V3Fe3Si2 (space group R32, No. 155); DFT (r2SCAN); net spin moment 0.00 μB/atom
Sc3Zr2Sn3 (space group P63/mcm); DFT (r2SCAN); E_f -0.68 eV/atom